Simulation summary

Formula & Space group & Case & Theory & Remark & Result \\
\hline
ZrTiTaVN2 & Pma2 & m/n superlattice, m = 2, n = 2 & PBEsol & - & density of states within about 0.4 eV of the Fermi level 0.495 states/eV per atom \\
CrB-type YGe & Cmcm & - & LDA & - & density of states within about 0.4 eV of the Fermi level 0.525 states/eV per atom \\
Hf2CrZn & P4/mmm & - & PBEsol & - & density of states within about 0.4 eV of the Fermi level 1.054 states/eV per atom \\
FeCoNi2 & P4/mmm & - & MS1 & - & density of states within about 0.4 eV of the Fermi level 0.448 states/eV per atom; spin polarisation near the Fermi level -34.85 %; largest spin moment on one atom 2.930 μB \\
MnCo2Al2Ga2 & P4mm & m/n superlattice, m = 1, n = 1 & MVS & - & density of states within about 0.4 eV of the Fermi level 0.508 states/eV per atom; spin polarisation near the Fermi level 5.74 %; largest spin moment on one atom 3.111 μB \\
KNaNbCl2Br4 & Cm & m/n superlattice, m = 1, n = 1 & MVS & - & density of states within about 0.4 eV of the Fermi level 0.814 states/eV per atom \\
TaTi & P4/mmm & m/n superlattice, m = 3, n = 3 & LDA & - & density of states within about 0.4 eV of the Fermi level 1.707 states/eV per atom \\
LuScCu2Si2 & P-3m1 & m/n superlattice, m = 1, n = 1 & optB88-vdW & - & density of states within about 0.4 eV of the Fermi level 0.430 states/eV per atom \\
Pt3PdCoNiGe6 & Pm & - & PBEsol & - & density of states within about 0.4 eV of the Fermi level 0.235 states/eV per atom \\
V4Pt & R-3m & - & PBEsol & - & density of states within about 0.4 eV of the Fermi level 1.115 states/eV per atom \\
RhPb2 & Cmce & - & r2SCAN & - & density of states within about 0.4 eV of the Fermi level 0.471 states/eV per atom \\
Sc4AuCu2Cd & R-3m & - & r2SCAN & - & density of states within about 0.4 eV of the Fermi level 0.729 states/eV per atom \\
ordered CaHf0.5Ti0.5Sb2 & P2/m & m/n superlattice, m = 1, n = 1 & r2SCAN & - & density of states within about 0.4 eV of the Fermi level 0.324 states/eV per atom \\
LiMgPdSn-type MnFeCoGa & - & m/n superlattice, m = 1, n = 1 & optB88-vdW & - & density of states within about 0.4 eV of the Fermi level 0.896 states/eV per atom; spin polarisation near the Fermi level 70.71 %; largest spin moment on one atom 2.477 μB \\
CaIrPtSi2 & P4/nmm & - & LDA & - & density of states within about 0.4 eV of the Fermi level 0.367 states/eV per atom \\
L12 VIr3 & - & - & HSE06 & - & density of states within about 0.4 eV of the Fermi level 0.359 states/eV per atom \\
2H-NbS2 & P63/mmc & - & r2SCAN+D3(BJ) & - & density of states within about 0.4 eV of the Fermi level 0.689 states/eV per atom \\
HfSn2 & Cmcm & - & PBEsol & - & density of states within about 0.4 eV of the Fermi level 0.378 states/eV per atom \\
ordered YSi1.5Ge1.5 & Amm2 & m/n superlattice, m = 1, n = 1 & r2SCAN+SOC & - & density of states within about 0.4 eV of the Fermi level 0.308 states/eV per atom \\
PdAl2 & Fm-3m & - & MS2 & doubtful: the run may have ended in a false, metastable or unconverged electronic or spin state & density of states within about 0.4 eV of the Fermi level 1.354 states/eV per atom \\
TiPdGe & Pnma & - & optB88-vdW & doubtful: the average over energy may be far from the value at the Fermi level itself, and can even change the other way & density of states within about 0.4 eV of the Fermi level 0.489 states/eV per atom \\
Mo6MgCd & Pm-3 & 1 + 1 superlattice & HSE06 & doubtful: the average over energy may be far from the value at the Fermi level itself, and can even change the other way & density of states within about 0.4 eV of the Fermi level 0.329 states/eV per atom \\
Zr3Ta3Al2 & R32 & - & WC & - & density of states within about 0.4 eV of the Fermi level 1.210 states/eV per atom \\
KFeO3 & Pm-3m & - & r2SCAN & - & density of states within about 0.4 eV of the Fermi level 0.362 states/eV per atom; spin polarisation near the Fermi level -55.85 %; largest spin moment on one atom 3.060 μB \\
MnFeB & P4/mbm & m/n superlattice, m = 1, n = 1 & r2SCAN & - & density of states within about 0.4 eV of the Fermi level 0.751 states/eV per atom; spin polarisation near the Fermi level 14.31 %; largest spin moment on one atom 2.219 μB \\
SrMg2Au & Cmcm & - & vdW-DF-cx & - & density of states within about 0.4 eV of the Fermi level 0.549 states/eV per atom \\
Mn3Fe3Co2 & P21/m & 2 + 2 superlattice & HSE06 & doubtful: the average over energy may be far from the value at the Fermi level itself, and can even change the other way & density of states within about 0.4 eV of the Fermi level 0.623 states/eV per atom \\
MgLa2CN & Cmme & 2 + 2 superlattice & PBEsol & - & density of states within about 0.4 eV of the Fermi level 0.496 states/eV per atom \\
Zr3Sn & P63/mmc & - & LDA & - & density of states within about 0.4 eV of the Fermi level 1.006 states/eV per atom \\
ordered Ba0.5Sr0.5Ag2Pd & Amm2 & m/n superlattice, m = 1, n = 1 & vdW-DF2 & - & density of states within about 0.4 eV of the Fermi level 0.362 states/eV per atom \\
ordered Mg2.5Cd2.5Y & Pmmm & m/n superlattice, m = 1, n = 1 & r2SCAN & - & density of states within about 0.4 eV of the Fermi level 0.477 states/eV per atom \\
ZrIr2Cu & P4/mmm & - & MS-PBEl & doubtful: the average over energy may be far from the value at the Fermi level itself, and can even change the other way & density of states within about 0.4 eV of the Fermi level 0.718 states/eV per atom \\